Calculated properties

Crystal, Symmetry, Functional, Calculated least direct gap [eV], expt.
bixbyite In2O3, Ia-3, HSEsol, 2.67, optical gap = 3.75 eV (undoped)